{"compound": "hafnium copper antimonide (Hf₅CuSb₃)", "space_group": "P6₃/mcm, no. 193", "method": "DFT (r2SCAN)", "heat of formation [eV/atom]": -0.55}
{"compound": "lithium cobalt sulfide (LiCoS₂)", "space_group": "P-3m1, no. 164", "method": "DFT-PBE", "heat of formation [eV/atom]": -0.77}
{"compound": "CaNi3P2", "space_group": "P-3m1", "method": "DFT (r2SCAN)", "heat of formation [eV/atom]": -0.76}
{"compound": "potassium barium tungsten oxide (KBaW₂O₆)", "space_group": "P4/mmm, no. 123", "method": "DFT (r2SCAN)", "heat of formation [eV/atom]": -2.47}
{"compound": "HfNi₄Al₈ intermetallic", "space_group": "I4/mmm, no. 139", "method": "DFT (r2SCAN)", "heat of formation [eV/atom]": -0.58}
{"compound": "HfFe2Si2", "space_group": "Pbcm", "method": "DFT-PBE", "heat of formation [eV/atom]": -0.66}
{"compound": "Gd₄Ag₁₅ZnIn₄ intermetallic", "space_group": "R3m, no. 160", "method": "DFT (r2SCAN)", "heat of formation [eV/atom]": -0.24}
{"compound": "Y4Fe3O12", "space_group": "C2", "method": "r²SCAN+U", "heat of formation [eV/atom]": -2.70}
{"compound": "cadmium manganese iron sulfide (Cd₂Mn₅Fe₂S₁₀)", "space_group": "P1, no. 1", "method": "r²SCAN+rVV10", "heat of formation [eV/atom]": -0.85}
{"compound": "Cs3As", "space_group": "R-3", "method": "r²SCAN+rVV10", "heat of formation [eV/atom]": -0.32}
{"compound": "Fe₁₅Ni intermetallic", "space_group": "R-3m, no. 166", "method": "DFT (r2SCAN)", "heat of formation [eV/atom]": -0.02}
{"compound": "La₂H₃Se", "space_group": "P-3m1, no. 164", "method": "DFT (r2SCAN)", "heat of formation [eV/atom]": -1.18}
{"compound": "FeF3", "space_group": "R-3", "method": "hybrid DFT (HSE06)", "heat of formation [eV/atom]": -2.59, "lab value": "FeF3 (R-3c): formation enthalpy = -1042 kJ/mol (298 K)"}
{"compound": "chromium cobalt boride (CrCoB₂)", "space_group": "Pmc2₁, no. 26", "method": "DFT-PBE", "heat of formation [eV/atom]": -0.38}
{"compound": "SiCH5Br", "space_group": "Cmc21", "method": "r²SCAN+D4", "heat of formation [eV/atom]": -0.28}
{"compound": "K₂Ni₃O₂(AsO₄)₂", "space_group": "R-3m, no. 166", "method": "r²SCAN+U", "heat of formation [eV/atom]": -1.48}
{"compound": "Hf6O9N2", "space_group": "P1", "method": "DFT-PBE", "heat of formation [eV/atom]": -3.04}
{"compound": "KCo2TeO6", "space_group": "P6322", "method": "r²SCAN+rVV10", "heat of formation [eV/atom]": -1.40}
{"compound": "cesium scandium fluoride (CsScF₄)", "space_group": "P4/mmm, no. 123", "method": "DFT (r2SCAN)", "heat of formation [eV/atom]": -3.89}
{"compound": "P2O5", "space_group": "I213", "method": "DFT (r2SCAN)", "heat of formation [eV/atom]": -2.07, "lab value": "P4O10 (phase not stated): formation enthalpy = -2984 kJ/mol (298 K, relative to white P)"}
{"compound": "titanium copper germanide (TiCuGe)", "space_group": "Pnma, no. 62", "method": "DFT (r2SCAN)", "heat of formation [eV/atom]": -0.46}
{"compound": "manganese nickel silicide (Mn₂NiSi₆)", "space_group": "Cmmm, no. 65", "system": "no spin", "method": "DFT-PBE", "heat of formation [eV/atom]": -0.31}
{"compound": "LuCo2P", "space_group": "Cmcm", "method": "DFT-PBE", "heat of formation [eV/atom]": -0.82}
{"compound": "manganese iron molybdenum oxide (Mn₂FeMoO₆)", "space_group": "P1, no. 1", "method": "r²SCAN+U", "heat of formation [eV/atom]": -1.91}
{"compound": "potassium magnesium phosphide (KMgP)", "space_group": "P4/nmm, no. 129", "method": "hybrid DFT (HSE06)", "heat of formation [eV/atom]": -0.74}
{"compound": "ZrNi₄Al₈ intermetallic", "space_group": "R-3m, no. 166", "method": "DFT (r2SCAN)", "heat of formation [eV/atom]": -0.47}
{"compound": "lithium magnesium fluoride (Li₄MgF₆)", "space_group": "C2, no. 5", "method": "hybrid DFT (HSE06)", "heat of formation [eV/atom]": -3.21}
{"compound": "Li₇Ca₄Bi₅ intermetallic", "space_group": "I-4, no. 82", "method": "DFT (r2SCAN)", "heat of formation [eV/atom]": -0.77}
{"compound": "ScMg₅Au₄ intermetallic", "space_group": "R-3m, no. 166", "method": "DFT (r2SCAN)", "heat of formation [eV/atom]": -0.59}
{"compound": "Sc2RuSi", "space_group": "Fm-3m", "method": "DFT-PBE", "heat of formation [eV/atom]": -0.59}
{"compound": "potassium tungsten fluoride (KWF₆)", "space_group": "Immm, no. 71", "method": "r²SCAN+U", "heat of formation [eV/atom]": -2.93, "lab value": "KWF6 (phase not stated): formation enthalpy = -2224 kJ/mol (single crystal)"}
{"compound": "YHfTaO6", "space_group": "P-1", "method": "DFT (r2SCAN)", "heat of formation [eV/atom]": -3.60}